First-principles data

RPBE run on Al diffusion along the Σ7 (321)[-111] symmetric tilt grain boundary in bcc Mo (remark: the same calculation in r2SCAN missed its lab check) finished: energy of substitutional Al relative to the lowest-energy Al configuration there = 0.00 eV, energy of the Al–vacancy complex on Mo sites above the most stable Al configuration there = 1.38 eV, ΔE of the Al interstitial or interstitialcy vs. the most stable Al configuration there = 1.35 eV
DFT-PBEsol run on grain-boundary diffusion of Al along the (20-21)[1-210] symmetric tilt boundary of hcp Ru (remark: the same calculation in r2SCAN missed its lab check) finished: energy of substitutional Al relative to the lowest-energy Al configuration there = 0.00 eV, energy of the Al–vacancy complex on Ru sites above the most stable Al configuration there = 1.94 eV
DFT-PBEsol run on grain boundary diffusion of Al along the Σ3(111)[1-10] symmetric tilt boundary of fcc Ir (remark: the same calculation in r2SCAN missed its lab check) finished: energy of substitutional Al relative to the lowest-energy Al configuration there = 0.00 eV, energy of the Al–vacancy complex on Ir sites above the most stable Al configuration there = 1.47 eV